Simulation summary

- Al2Ge2O7 (C2/c): DD-r2SCANH with spin-orbit coupling calculated E_gap 7.67 eV
- BeSiS3 (Pmna): GW (G0W0@r2SCAN) calculated E_gap 3.95 eV